formula	space group	system	method	elastic Debye temperature [K]
tetragonal LiAgScAlS4	I-4, tetragonal	-	DFT (r2SCAN)	273.5
tetragonal PbGeSi4N8	I-4, tetragonal	-	GFN1-xTB (tight binding)	571.1
LaRuSnSi	P21/m	on the lattice of LaRuGeSi	DFT (PBEsol)	352.0
orthorhombic Pd2In3Bi	Fmm2, orthorhombic	-	DFT (PBEsol)	225.3
orthorhombic HfZr2N2	Immm, orthorhombic	-	DFT (r2SCAN)	461.8
rhombohedral CsIrS2	R3m, rhombohedral	-	DFT (PBEsol)	282.0
orthorhombic NbRuCoAl	Pmmm, orthorhombic	-	DFT (PBEsol)	441.6
BaSrCuAsO	Cm	-	SevenNet-0+D3(BJ) (machine-learned potential)	241.9
orthorhombic CSi4	Imm2, orthorhombic	-	PET-OMAD-S (machine-learned potential)	656.0
tetragonal Ba2BiH	P4/nmm, tetragonal	-	DFT (r2SCAN)	188.9
orthorhombic indium antimonate	Cmcm, orthorhombic	-	DFT (PBEsol)	283.8
HfGa2F8	C2/m	-	DFT (r2SCAN)	269.7
rhombohedral potassium azide	R-3m, rhombohedral	-	DFT (PBEsol)	207.8
CuCd2ScTe4	I-42m	-	DFT (r2SCAN)	159.6
monoclinic ScRe5	C2/m, monoclinic	-	DFT (r2SCAN)	361.5
tetragonal Ta2Re	I4/mmm, tetragonal	using the Ta2Cr cell parameters	HSE12	400.0
orthorhombic La2HfSn2	Immm, orthorhombic	-	hybrid DFT (HSE06)	250.3
orthorhombic V6MoFe	Cmmm, orthorhombic	-	MACE-MPA-0 (machine-learned potential)	433.7
monoclinic Cu2MnSiSSe3	Cm, monoclinic	using the Cu2CdSiSSe3 cell parameters	DFT (PBEsol)	281.5
triclinic C6H28N6S6Ge2	P-1, triclinic	-	DFT (PBEsol)	304.2
orthorhombic La4In5Te13	Pbam, orthorhombic	-	DFT (PBEsol)	177.2
tetragonal LiCa2AlSe4	I-4, tetragonal	-	DFT (PBEsol)	145.0
B6Sb	R-3m	-	DFT (PBEsol)	848.9
orthorhombic Nb6W5Ni	Immm, orthorhombic	-	DFT (PBEsol)	352.6